Simulation summary

crystal, symmetry, system, functional, result
Ti6FeSbO16, #47, -, r2SCAN+U, E_form -2.89 eV per atom
BeVF4, Cmcm, temperature: 300, "Boltzmann equation in PET-OMat, on a structure that the potential relaxed and DFT didn't", "orientationally averaged κ_ph at T = 300 K from the BTE with MLIP force constants 8.42 W/mK; BTE-calculated κ_latt in the direction of easiest heat flow at 300 K (ML interatomic potential) 9.87 W/mK; Boltzmann-transport lattice thermal conductivity κ_l along the poorest-conducting direction at 300 K from a machine-learned force field 7.03 W/mK; highest-to-lowest directional ratio of lattice thermal conductivity κ_l at 300 K obtained by solving the BTE with a machine learning potential (MLP) 1.40; average isotopically pure lattice thermal conductivity at 300 K (BTE, machine-learning potential) 8.42 W/mK; phonon ⟨Γ/ω⟩ at 300 K (MLIP, BTE) 1.80 %"